DFT results

KNaTl2I4 [P2/m]
functional: r²SCAN+rVV10
E_f: -1.13 eV/atom

C₁₂H₆N₂O₉Re₂ [P1̄]
functional: r²SCAN+rVV10
E_f: -0.52 eV/atom